DFT results

According to GGA-PBEsol, Zr diffusion along the Σ9 (221)[1-10] symmetric tilt grain boundary in fcc Cu (remark: the same calculation in r2SCAN missed its lab check; may depend on the cell's width) has a Q along [11-4] (formation + migration) of 1.88 eV, a change in diffusion activation energy from bulk to boundary (direction of lowest activation energy) of -0.68 eV and an effective boundary activation energy with segregation, Qgb + E_seg, minus the bulk activation energy (lowest-Q direction) of -1.63 eV.
At the GGA-PBEsol level, Co diffusion along the (10-12)[1-210] symmetric tilt grain boundary in hcp Ru (remark: the same calculation in r2SCAN missed its lab check) shows a Q along [1-210] (formation + migration) of 4.06 eV and a Q along [10-1-1] (formation + migration) of 4.41 eV.
According to GGA-PBEsol, intergranular copper diffusion along the Σ3(112)[1-10] symmetrical tilt boundary in fcc iridium (remark: the same calculation in r2SCAN missed its lab check) has a Q along [1-10] (formation + migration) of 3.38 eV and a Q along [11-1] (formation + migration) of 3.39 eV.
According to GGA-PBEsol, grain boundary diffusion of Zr along the Σ5 (210)[001] symmetric tilt grain boundary in fcc Rh (remark: the same calculation in r2SCAN missed its lab check) has a Q along [001] (formation + migration) of 2.45 eV, a Q along [1-20] (formation + migration) of 2.82 eV, a change in diffusion activation energy from bulk to boundary (direction of lowest activation energy) of -1.35 eV and an effective boundary activation energy with segregation, Qgb + E_seg, minus the bulk activation energy (lowest-Q direction) of -2.07 eV.